DFT results

an O dangling bond (backed by one Si) with added OH near the interface of SiO2 on Si(001) (model 2) (in the amorphous SiO₂, 3.8 Å away from interface 2) was studied in r2SCAN (remark: one site in one model; shallow levels aren't counted; a lower structure may be missing), where its stable charge across the gap of Si equals 0.00 e.

an O vacancy with added N near the interface of La-doped HfO₂/SiO₂ on Si(001) (depth 0.2 Å in the amorphous HfO₂, from interface 2 (the first interface between SiO₂ and HfO₂)) was studied in TASK (remark: one site in one model; shallow levels aren't counted), where its stable charge across the gap of Si equals -1 e.

Within HISS, Hf on Si's site near the interface of Hf0.5Zr0.5O2/SiO2 on Si(001) (0.8 Å into the amorphous SiO2 from interface 2, the first interface of SiO2 with Hf0.5Zr0.5O2, at a site bonded to 4 O) (remark: one site in one model; shallow levels aren't counted) is found to have a stable charge across the gap of Si of 0.00 e.

a Si dangling bond (backed by two N and one O) with Sb in place of the Si near the interface of Si4O5N2 on Si(001) (4.1 Å into the amorphous Si4O5N2 from interface 1) was studied in TASK (remark: one site in one model; shallow levels aren't counted), where its stable charge across the gap of Si equals 0.00 e.

a Si vacancy with added 4 H near the interface of Si3N4 on Si(001) (3.8 Å into the Si from interface 1) was studied in r2SCAN (remark: one site in one model; shallow levels aren't counted), where its stable charge across the gap of Si equals 0.00 e.

Within HSE06, Hf replacing Si near the interface of HfO₂ on Si(001) (8.1 Å into the Si from interface 2, the lower (001) face of Si against HfO2, at a site bonded to 4 Si) (remark: one site in one model; shallow levels aren't counted) is found to have a stable charge across the gap of Si of 0.00 e.